Simulation summary

We ran r²SCAN on Li3MnPtO6 (C2, no. 5) and found that its mean Mn spin magnetic moment including the spin polarization it induces is 2.94 μ_B and its mean Pt spin magnetic moment including the spin polarization it induces is 0.83 μ_B.
When ZrTeS (P3m1, no. 156) is calculated with r²SCAN+rVV10, the imaginary part of the dielectric constant due to interband transitions at 3 eV is 5.1 and the imaginary part of the dielectric constant due to interband transitions at 5 eV is 8.9.
We ran r²SCAN on Rh3Pt3Sn2 (Pmmm, no. 47) and found that its elastic stiffness constant C44 is 112 GPa, its elastic stiffness constant C55 is 115 GPa and its elastic stiffness constant C66 is 111 GPa.
We ran r²SCAN on La3YN4 (Pm-3m, no. 221) and found that its average QTAIM atomic volume of La is 19.3 Å^3, its average QTAIM atomic volume of Y is 14.9 Å^3 and its average QTAIM atomic volume of N is 17.3 Å^3.